RuO4 on Ir(111) with one fcc-hollow O per four surface Ir atoms in a (2×2) arrangement (molecular adsorption, coverage 0.98 nm⁻²) was studied in r²SCAN+rVV10 (remark: a bond of the surface opens), where its shortest bond from adsorbate O to surface Ir equals 1.96 Å and its largest change in Ru-O bond length on adsorption equals 0.155 Å.